Simulation summary

Calculations on Pb3BiCuSnTe6 (space group P63) with DFT-r2SCAN yield a volume of 34.6 Å³ per atom. Calculations on Ni2KS3 (space group Cmcm) with DFT-r2SCAN yield a volume of 21.1 Å³ per atom. Calculations on PdPtSBr2 (space group Cm) with r²SCAN+rVV10 yield a volume of 22.8 Å³ per atom. Calculations on ordered KTa0.5Nb0.5O3 (space group R3m) with r²SCAN+rVV10 yield a volume of 12.7 Å³ per atom. With DFT-r2SCAN, we obtain for CaPd2As2 (space group I4/mmm) a volume of 18.9 Å³ per atom. With DFT-r2SCAN, we obtain for Na2Sm3O10B3 (space group P1) a volume of 13.0 Å³ per atom. Calculations on Li3BrCl2 (space group P-3m1) with DFT-r2SCAN yield a volume of 18.0 Å³ per atom. Calculations on Ir2Y6Br7 (space group C2/m) with DFT-PBEsol yield a volume of 27.4 Å³ per atom.